Calculated properties

Task: estimate the rev-vdW-DF2 result for adsorbed Ta(HCl)NCl on ε-TaN(10-11) (N termination) (remark: some starts fell apart, so it may be short-lived).
Answer: length of the Ta–N bond in the adsorbed state 1.96 Å